{"formula": "gas-phase reaction WO2(OiPr)2 → WO2(OH)(OiPr) + propene", "xc": "transition-state theory on PBE0-D3(BJ)", "remark": "not checked against measurements", "lg(k∞/s⁻¹) at T = 200 °C": -9.3, "lg(k∞/s⁻¹) at T = 300 °C": -5.2, "lg(k∞/s⁻¹) at T = 400 °C": -2.3}
{"formula": "gas-phase reaction GeH4 → GeH2 + H2", "xc": "transition-state theory on PBE0-D3(BJ)", "remark": "not checked against measurements", "lg(k∞/s⁻¹) at T = 200 °C": -7.8, "lg(k∞/s⁻¹) at T = 300 °C": -3.9, "lg(k∞/s⁻¹) at T = 400 °C": -1.1}
{"formula": "gas-phase reaction WO2(OtBu)2 → WO2(OH)(OtBu) + Me2C=CH2", "xc": "transition-state theory on ωB97M(2)//ωB97M-V", "remark": "not checked against measurements", "lg(k∞/s⁻¹) at T = 200 °C": -6.3, "lg(k∞/s⁻¹) at T = 300 °C": -2.8, "lg(k∞/s⁻¹) at T = 400 °C": -0.3}
{"formula": "gas-phase reaction GaH2(tBu) → GaH + isobutane", "xc": "transition-state theory on ωB97M-V", "remark": "not checked against measurements", "lg(k∞/s⁻¹) at T = 200 °C": -13.4, "lg(k∞/s⁻¹) at T = 300 °C": -8.8, "lg(k∞/s⁻¹) at T = 400 °C": -5.6}
{"formula": "gas-phase reaction GaH2(tBu) → GaH3 + Me2C=CH2", "xc": "transition-state theory on ωB97M-V//PBE0-D3(BJ)", "remark": "not checked against measurements", "lg(k∞/s⁻¹) at T = 200 °C": -3.4, "lg(k∞/s⁻¹) at T = 300 °C": -0.7, "lg(k∞/s⁻¹) at T = 400 °C": 1.3}
{"formula": "gas-phase reaction Sb(NHtBu)3 → Sb(NH2)(NHtBu)2 + Me2C=CH2", "xc": "transition-state theory on ωB97M(2)//PBE0-D3(BJ)", "remark": "not checked against measurements", "lg(k∞/s⁻¹) at T = 200 °C": -17.5, "lg(k∞/s⁻¹) at T = 300 °C": -12.1, "lg(k∞/s⁻¹) at T = 400 °C": -8.4}
{"formula": "gas-phase reaction Hf(nBu)(NMe2)3 → HfH(NMe2)3 + C4H8", "case": "C4H8: 1-butene", "xc": "transition-state theory on ωB97M(2)//PBE0-D3(BJ)", "remark": "not checked against measurements", "lg(k∞/s⁻¹) at T = 200 °C": -2.2, "lg(k∞/s⁻¹) at T = 300 °C": 0.5, "lg(k∞/s⁻¹) at T = 400 °C": 2.3}
{"formula": "gas-phase reaction AlH2(NH2) → AlH + NH3", "xc": "transition-state theory on ωB97M(2)//PBE0-D3(BJ)", "remark": "not checked against measurements; the program warned about an electronic state", "lg(k∞/s⁻¹) at T = 200 °C": -20.3, "lg(k∞/s⁻¹) at T = 300 °C": -14.4, "lg(k∞/s⁻¹) at T = 400 °C": -10.2}
{"formula": "gas-phase reaction SiPh(OMe)3 → SiHPh(OMe)2 + HCHO", "xc": "transition-state theory on ωB97M-V//PBE0-D3(BJ)", "remark": "not checked against measurements", "lg(k∞/s⁻¹) at T = 200 °C": -21.8, "lg(k∞/s⁻¹) at T = 300 °C": -15.7, "lg(k∞/s⁻¹) at T = 400 °C": -11.4}
{"formula": "gas-phase reaction SnH3(OH) → SnH2 + H2O", "xc": "transition-state theory on PBE0-D3(BJ)", "remark": "not checked against measurements", "lg(k∞/s⁻¹) at T = 200 °C": -8.4, "lg(k∞/s⁻¹) at T = 300 °C": -4.6, "lg(k∞/s⁻¹) at T = 400 °C": -1.9}
{"formula": "gas-phase reaction Sc(OEt)3 → Sc(OH)(OEt)2 + C2H4", "xc": "transition-state theory on ωB97M-V//PBE0-D3(BJ)", "remark": "not checked against measurements", "lg(k∞/s⁻¹) at T = 200 °C": -17.6, "lg(k∞/s⁻¹) at T = 300 °C": -12.1, "lg(k∞/s⁻¹) at T = 400 °C": -8.3}
{"formula": "gas-phase reaction Te(NEtMe)2 → Te(NHMe)(NEtMe) + C2H4", "xc": "transition-state theory on PBE0-D3(BJ)", "remark": "not checked against measurements", "lg(k∞/s⁻¹) at T = 200 °C": -15.0, "lg(k∞/s⁻¹) at T = 300 °C": -10.0, "lg(k∞/s⁻¹) at T = 400 °C": -6.5}
{"formula": "gas-phase reaction AsH2(OEt) → AsH2(OH) + C2H4", "xc": "transition-state theory on ωB97M(2)//PBE0-D3(BJ)", "remark": "not checked against measurements", "lg(k∞/s⁻¹) at T = 200 °C": -15.4, "lg(k∞/s⁻¹) at T = 300 °C": -10.2, "lg(k∞/s⁻¹) at T = 400 °C": -6.6}
{"formula": "gas-phase reaction Sc(iPr)3 → ScH(iPr)2 + propene", "xc": "transition-state theory on ωB97M(2)//PBE0-D3(BJ)", "remark": "not checked against measurements; the saddle lies below the separated products", "lg(k∞/s⁻¹) at T = 200 °C": 4.7, "lg(k∞/s⁻¹) at T = 300 °C": 6.1, "lg(k∞/s⁻¹) at T = 400 °C": 7.1}
{"formula": "gas-phase reaction Bi(NMe2)3 → BiH(NMe2)2 + MeN=CH2", "xc": "transition-state theory on PBE0-D3(BJ)", "remark": "not checked against measurements", "lg(k∞/s⁻¹) at T = 200 °C": -7.7, "lg(k∞/s⁻¹) at T = 300 °C": -4.0, "lg(k∞/s⁻¹) at T = 400 °C": -1.4}
{"formula": "gas-phase reaction SnCl3(NHtBu) → SnCl3(NH2) + Me2C=CH2", "xc": "transition-state theory on PBE0-D3(BJ)", "remark": "not checked against measurements", "lg(k∞/s⁻¹) at T = 200 °C": -14.5, "lg(k∞/s⁻¹) at T = 300 °C": -9.5, "lg(k∞/s⁻¹) at T = 400 °C": -6.0}
{"formula": "gas-phase reaction In(OiPr) → In(OH) + propene", "xc": "transition-state theory on CCSD(T)//PBE0-D3(BJ)", "remark": "not checked against measurements", "lg(k∞/s⁻¹) at T = 200 °C": -15.5, "lg(k∞/s⁻¹) at T = 300 °C": -10.4, "lg(k∞/s⁻¹) at T = 400 °C": -6.8}
{"formula": "gas-phase reaction Cd(NEtMe)2 → CdH(NEtMe) + MeN=CHMe", "xc": "transition-state theory on ωB97M-V//PBE0-D3(BJ)", "remark": "not checked against measurements", "lg(k∞/s⁻¹) at T = 200 °C": -5.8, "lg(k∞/s⁻¹) at T = 300 °C": -2.5, "lg(k∞/s⁻¹) at T = 400 °C": -0.1}
{"formula": "gas-phase reaction ZrCl3(NHiPr) → ZrCl3(NH2) + propene", "xc": "transition-state theory on CCSD(T)//PBE0-D3(BJ)", "remark": "not checked against measurements", "lg(k∞/s⁻¹) at T = 200 °C": -18.1, "lg(k∞/s⁻¹) at T = 300 °C": -12.4, "lg(k∞/s⁻¹) at T = 400 °C": -8.4}
{"formula": "gas-phase reaction SiCl3(NHEt) → SiHCl3 + HN=CHMe", "xc": "transition-state theory on ωB97M-V//PBE0-D3(BJ)", "remark": "not checked against measurements", "lg(k∞/s⁻¹) at T = 200 °C": -20.4, "lg(k∞/s⁻¹) at T = 300 °C": -14.6, "lg(k∞/s⁻¹) at T = 400 °C": -10.5}
{"formula": "gas-phase reaction SrEt2 → SrHEt + C2H4", "xc": "transition-state theory on ωB97M(2)//PBE0-D3(BJ)", "remark": "not checked against measurements; the saddle lies below the separated products", "lg(k∞/s⁻¹) at T = 200 °C": 3.7, "lg(k∞/s⁻¹) at T = 300 °C": 5.3, "lg(k∞/s⁻¹) at T = 400 °C": 6.5}
{"formula": "gas-phase reaction TeH(tBu) → TeH2 + Me2C=CH2", "xc": "transition-state theory on r2SCAN-D4//PBE0-D3(BJ)", "remark": "not checked against measurements", "lg(k∞/s⁻¹) at T = 200 °C": -2.7, "lg(k∞/s⁻¹) at T = 300 °C": 0.3, "lg(k∞/s⁻¹) at T = 400 °C": 2.4}
{"formula": "the gas-phase reaction AlMe2(NEt2) → AlHMe2 + EtN=CHMe", "xc": "transition-state theory on ωB97M-V//PBE0-D3(BJ)", "remark": "not checked against measurements; the saddle lies below the separated products", "lg(k∞/s⁻¹) at T = 200 °C": -3.0, "lg(k∞/s⁻¹) at T = 300 °C": -0.1, "lg(k∞/s⁻¹) at T = 400 °C": 1.9}
{"formula": "gas-phase reaction GeMe3(NEt2) → GeMe3(NHEt) + C2H4", "xc": "transition-state theory on ωB97M(2)//PBE0-D3(BJ)", "remark": "not checked against measurements", "lg(k∞/s⁻¹) at T = 200 °C": -15.9, "lg(k∞/s⁻¹) at T = 300 °C": -10.8, "lg(k∞/s⁻¹) at T = 400 °C": -7.2}
{"formula": "gas-phase reaction PH2(OMe) → PH + MeOH", "xc": "transition-state theory on CCSD(T)//PBE0-D3(BJ)", "remark": "not checked against measurements; the products need a change of spin", "lg(k∞/s⁻¹) at T = 200 °C": -16.0, "lg(k∞/s⁻¹) at T = 300 °C": -10.8, "lg(k∞/s⁻¹) at T = 400 °C": -7.1}
{"formula": "gas-phase reaction VO(OiPr)3 → VO(OH)(OiPr)2 + propene", "xc": "transition-state theory on r2SCAN-D4//PBE0-D3(BJ)", "remark": "not checked against measurements", "lg(k∞/s⁻¹) at T = 200 °C": -9.8, "lg(k∞/s⁻¹) at T = 300 °C": -5.5, "lg(k∞/s⁻¹) at T = 400 °C": -2.5}
{"formula": "gas-phase reaction Hf(iBu)4 → HfH(iBu)3 + Me2C=CH2", "xc": "transition-state theory on PBE0-D3(BJ)", "remark": "not checked against measurements; the saddle lies below the separated products", "lg(k∞/s⁻¹) at T = 200 °C": 1.2, "lg(k∞/s⁻¹) at T = 300 °C": 3.2, "lg(k∞/s⁻¹) at T = 400 °C": 4.7}
{"formula": "gas-phase reaction Pb(OMe)4 → PbH(OMe)3 + HCHO", "xc": "transition-state theory on ωB97M(2)//PBE0-D3(BJ)", "remark": "not checked against measurements", "lg(k∞/s⁻¹) at T = 200 °C": -8.5, "lg(k∞/s⁻¹) at T = 300 °C": -4.7, "lg(k∞/s⁻¹) at T = 400 °C": -2.0}
{"formula": "gas-phase reaction AlH2Et → AlH + C2H6", "xc": "transition-state theory on PBE0-D3(BJ)", "remark": "not checked against measurements", "lg(k∞/s⁻¹) at T = 200 °C": -12.8, "lg(k∞/s⁻¹) at T = 300 °C": -8.4, "lg(k∞/s⁻¹) at T = 400 °C": -5.2}
{"formula": "gas-phase reaction ZnH(NEtMe) → Zn + HNEtMe", "xc": "transition-state theory on r2SCAN-D4//PBE0-D3(BJ)", "remark": "not checked against measurements", "lg(k∞/s⁻¹) at T = 200 °C": -11.6, "lg(k∞/s⁻¹) at T = 300 °C": -7.2, "lg(k∞/s⁻¹) at T = 400 °C": -4.1}
{"formula": "gas-phase reaction HfCl3(NEtMe) → HfCl3(NHMe) + C2H4", "xc": "transition-state theory on ωB97M(2)//PBE0-D3(BJ)", "remark": "not checked against measurements", "lg(k∞/s⁻¹) at T = 200 °C": -23.5, "lg(k∞/s⁻¹) at T = 300 °C": -17.0, "lg(k∞/s⁻¹) at T = 400 °C": -12.5}
{"formula": "gas-phase reaction SnCl3(OtBu) → SnCl3(OH) + Me2C=CH2", "xc": "transition-state theory on ωB97M(2)//PBE0-D3(BJ)", "remark": "not checked against measurements", "lg(k∞/s⁻¹) at T = 200 °C": -9.4, "lg(k∞/s⁻¹) at T = 300 °C": -5.2, "lg(k∞/s⁻¹) at T = 400 °C": -2.3}